Calculated properties

| formula | space group | system | functional | result |
|---|---|---|---|---|
| HfScP2 | I41/amd, tetragonal | - | HSE | N(E) within ~0.4 eV of EF 0.267 states/eV per atom |
| AlCuRhSc | F-43m, cubic | Pd_Rh, substituted fraction x = 1/8 | r²SCAN | N(E) within ~0.4 eV of EF 0.504 states/eV per atom |
| ZnAg2AsSe4 | I-4, tetragonal | - | r²SCAN | N(E) within ~0.4 eV of EF 0.309 states/eV per atom |
| Sc5S2 | C2/c | - | HSE | N(E) within ~0.4 eV of EF 0.624 states/eV per atom |
| Nb2PtSi2 | P4/mbm | Co substituting for Pt, 1 in 6 | HSEsol | N(E) within ~0.4 eV of EF 0.391 states/eV per atom |
| WNb2Hf2C5 | R3m, rhombohedral | - | r2SCAN+SOC | N(E) within ~0.4 eV of EF 0.273 states/eV per atom |
| SnZnCu14 | Amm2, orthorhombic | neutral V_Cu (site 1 of 7), cell size N_atoms = 48 | GGA-PBEsol | N(E) within ~0.4 eV of EF 0.315 states/eV per atom |
| AlZn4Au3Sr2 | C222, orthorhombic | Ga_Au (5-fold site), substituted fraction x = 1/9 | GGA-PBEsol | N(E) within ~0.4 eV of EF 0.445 states/eV per atom |
| Ru2B3 | P63/mmc | Zr substituting for Ru, 1 in 16 | r2SCAN+rVV10 | N(E) within ~0.4 eV of EF 0.220 states/eV per atom |
| Zr3S3Se2Te | P3m1 | - | DFT-LDA | N(E) within ~0.4 eV of EF 0.236 states/eV per atom |
| MoNb2Hf | P4/mmm, tetragonal | vanadium-for-Nb substitution, substituted fraction x = 1/16 | vdW-DF3-opt2 | N(E) within ~0.4 eV of EF 1.183 states/eV per atom |
| L12 CuAu3 | - | Cr_Au, Cr doping level: 16.7% | HSE | N(E) within ~0.4 eV of EF 0.239 states/eV per atom; spin polarisation in the vicinity of the Fermi level -17.73 %; total spin magnetic moment of the cell 4.67 μ_B; largest local magnetic moment (spin contribution) 4.159 μ_B |
| Rh2CaBaGe2 | P4mm, tetragonal | neutral Rh_Ge (site 1 of 2), cell size N_atoms = 24 | HSE | N(E) within ~0.4 eV of EF 0.401 states/eV per atom |
| Al4Ni2CoIr | R-3m, rhombohedral | Ru_Ir, substituted fraction x = 1/4 | DFT-LDA | N(E) within ~0.4 eV of EF 0.560 states/eV per atom; total spin magnetic moment of the cell 0.009 μ_B; largest local magnetic moment (spin contribution) 0.002 μ_B |
| Nb2Hf2CN2 | Imm2, orthorhombic | neutral V_Nb (5-fold site), cell size N_atoms = 35 | GGA-PBEsol | N(E) within ~0.4 eV of EF 0.463 states/eV per atom |
| Ni3RuLa2As4 | C222, orthorhombic | Ga_As (site 2 of 3), substituted fraction x = 1/12 | HSE | N(E) within ~0.4 eV of EF 0.411 states/eV per atom |
| Cu5Ni | Amm2, orthorhombic | neutral Cu_Ni, cell size N_atoms = 36 | HSE | N(E) within ~0.4 eV of EF 0.271 states/eV per atom |
| Bi4Rh2Mg | R-3m, rhombohedral | - | HSE | N(E) within ~0.4 eV of EF 0.439 states/eV per atom |
| Ag5Se | P-62m, hexagonal | - | MS-PBEl | N(E) within ~0.4 eV of EF 0.199 states/eV per atom |
| CoAl15Pd8 | F-43m, cubic | - | vdW-DF | N(E) within ~0.4 eV of EF 0.474 states/eV per atom; spin polarisation in the vicinity of the Fermi level -16.98 %; largest local magnetic moment (spin contribution) 1.354 μ_B |
| MoNbO5 | P4/nmm, tetragonal | - | DFT-LDA | N(E) within ~0.4 eV of EF 0.310 states/eV per atom |
| Zr5Sb3Se | P63/mcm, hexagonal | P_Sb, substituted fraction x = 1/12 | r²SCAN | N(E) within ~0.4 eV of EF 0.558 states/eV per atom |
| PtCoGeSi | Pmc21, orthorhombic | Ga_Co, substituted fraction x = 1/8 | optPBE-vdW | N(E) within ~0.4 eV of EF 0.308 states/eV per atom |
| TiTa3Mg4N8 | R-3m, rhombohedral | - | HSE | N(E) within ~0.4 eV of EF 0.213 states/eV per atom |
| L12 Cu3Pt | - | Si_Pt, substituted fraction x = 1/8 | N12 | N(E) within ~0.4 eV of EF 0.288 states/eV per atom |
| NbO (niobium monoxide) | Pm-3m, cubic | P_O, P doping level: 4.17% | GGA-PBEsol | N(E) within ~0.4 eV of EF 0.398 states/eV per atom |
| Nb3SiC | Cmcm, orthorhombic | N_C, substituted fraction x = 1/6 | SG4 | N(E) within ~0.4 eV of EF 0.443 states/eV per atom |
| D022 TiAl3 | I4/mmm | Co substituting for Al (site 1 of 2), 1 in 27 | AM05 | N(E) within ~0.4 eV of EF 0.581 states/eV per atom; spin polarisation in the vicinity of the Fermi level -6.01 %; total spin magnetic moment of the cell 2.271 μ_B; largest local magnetic moment (spin contribution) 1.502 μ_B |
| RhIrLaSb2 | P4/nmm, tetragonal | - | HSE | N(E) within ~0.4 eV of EF 0.501 states/eV per atom |
| Ti10Ga6C | P-31m | - | HSE | N(E) within ~0.4 eV of EF 0.595 states/eV per atom |
| Al2TaTi | P4/mmm, tetragonal | Ga_Al, substituted fraction x = 1/16 | BEEF-vdW | N(E) within ~0.4 eV of EF 0.623 states/eV per atom |
| La3Rh7Au2 | C2/m | neutral Rh vacancy (7-fold site), 36-atom cell | HSE | N(E) within ~0.4 eV of EF 0.470 states/eV per atom |